Calculated properties

reaction Al(CH3CH(CH2)CH3)3(g) + Ir(CH2CHCH2)3(g) → IrAl(s) + 7 CH3CCH(g) + 7 H2(g)
functional: ωB97M(2) with measured sublimation enthalpies and rev-vdW-DF2's formation energy of the solid
remark: the same calculation in ωB97M-V missed its lab check
Δ_rH(298 K): 12.71 eV

reaction TiCl4(g) + 1/2 Si2Cl6(g) + 7/2 H2(g) → TiSi(s) + 7 HCl(g)
functional: ωB97M-V with measured sublimation enthalpies and rev-vdW-DF2's formation energy of the solid
remark: this method missed its lab check
Δ_rH(298 K): 4.28 eV

deposition reaction TaF5 + 5 AlI3 → Ta + 5 AlFI2 + 5/2 I2 (solid Ta, all other species gaseous)
functional: ωB97M(2) with measured sublimation enthalpies
remark: the same calculation in ωB97M-V missed its lab check
Δ_rH(298 K): 4.20 eV

reaction Rh(C2H4)2(acac)(g) + 18 O3(g) → Rh(s) + 9 CO2(g) + 11/2 H2(g) + 18 O2(g) + 2 H2O(g), acac: acetylacetonate
functional: CCSD(T) with measured sublimation enthalpies
Δ_rH(298 K): -65.95 eV

overall reaction Co(CO)4 (g) + 2SiHCl3 (g) + 2H2 (g) → CoSi2 (s) + 4CO (g) + 6HCl (g)
functional: ωB97M(2) with measured sublimation enthalpies and rev-vdW-DF2's formation energy of the solid
remark: the same calculation in ωB97M-V missed its lab check
Δ_rH(298 K): 5.95 eV

the reaction MoF6(g) + 7 SiH2I2(g) → MoSi2(s) + 3/2 SiF4(g) + 7/2 SiI4(g) + 7 H2(g)
functional: ωB97M-V with measured sublimation enthalpies and rev-vdW-DF2's formation energy of the solid
remark: this method missed its lab check
Δ_rH(298 K): -10.18 eV

reaction 3 MoO2Cl2(g) + 4 CO(g) → Mo(s) + 2 MoOCl3(g) + 4 CO2(g)
functional: ωB97M-V with measured sublimation enthalpies
remark: this method missed its lab check
Δ_rH(298 K): -3.44 eV

the reaction Ru(tmm)(CO)3(g) + AlCl3(g) + 1/2 H2(g) → RuAl(s) + 2 C2H2(g) + 3 CO(g) + 3 HCl(g), tmm: trimethylenemethane
functional: ωB97M-V with measured sublimation enthalpies and rev-vdW-DF2's formation energy of the solid
remark: this method missed its lab check
Δ_rH(298 K): 6.92 eV

the reaction Ni(acac)2(g) + AlI3(g) + 5/2 H2(g) → NiAl(s) + 2 CH3CCC(CH3)O(g) + 2 H2O(g) + 3 HI(g), acac: acetylacetonate
functional: ωB97M(2) with measured sublimation enthalpies and rev-vdW-DF2's formation energy of the solid
remark: the same calculation in ωB97M-V missed its lab check
Δ_rH(298 K): 5.37 eV

reaction Ru(C6H6)(chd)(g) + 12 NH3(g) → Ru(s) + 12 HCN(g) + 19 H2(g), chd: 1,3-cyclohexadiene
functional: ωB97M-V with measured sublimation enthalpies
remark: this method missed its lab check
Δ_rH(298 K): 20.59 eV

reaction Ni(dmap)2(g) + SiHCl3(g) + H2(g) → NiSi(s) + CH3N(CH3)CH2C(CH3)O(g) + CH3CHCH2(g) + CH3NCH2(g) + 3 HCl(g) + H2O(g), dmap: 1-dimethylamino-2-propoxide
functional: ωB97M(2) with measured sublimation enthalpies and rev-vdW-DF2's formation energy of the solid
remark: the same calculation in ωB97M-V missed its lab check
Δ_rH(298 K): 3.30 eV

the reaction Cu(hfac)2(g) + 2 [AlI3]2(g) + 4 H2(g) → CuAl2(s) + 2 Al(hfac)I2(g) + 8 HI(g), hfac: hexafluoroacetylacetonate
functional: ωB97M(2) with measured sublimation enthalpies and rev-vdW-DF2's formation energy of the solid
remark: the same calculation in ωB97M-V missed its lab check
Δ_rH(298 K): 4.49 eV

the reaction Ti(CH3)2Cp2(g) + 4 SiH3Cl(g) → TiSi2(s) + 2 SiCl2(g) + 6 C2H4(g) + 2 H2(g)
functional: ωB97M-V with measured sublimation enthalpies and rev-vdW-DF2's formation energy of the solid
remark: this method missed its lab check
Δ_rH(298 K): 2.95 eV

reaction Ir(CH2CHCH2)3(g) + 21 N2O(g) → Ir(s) + 9 CO2(g) + 9/2 H2(g) + 21 N2(g) + 3 H2O(g)
functional: CCSD(T) with measured sublimation enthalpies
Δ_rH(298 K): -65.22 eV

reaction 4 Al(C2H5)3(g) + TiCl4(g) → Ti(s) + 4 Al(C2H5)2Cl(g) + 4 C2H4(g) + 2 H2(g)
functional: CCSD(T) with measured sublimation enthalpies
Δ_rH(298 K): 2.34 eV

overall reaction NbF5(g) + (13/4) SiH4(g) = NbSi2(s) + (5/4) SiF4(g) + (13/2) H2(g)
functional: CCSD(T) with measured sublimation enthalpies and rev-vdW-DF2's formation energy of the solid
Δ_rH(298 K): -5.42 eV